DFT results

* zinc blende AlP in F-43m, Nb-for-Al substitution (NbAl): DFT (r2SCAN) Bader charge on Nb for defect charge state q = +2 1.62 e, Bader charge on Nb for defect charge state q = +1 1.50 e, Bader charge on Nb for defect charge state q = 0 1.33 e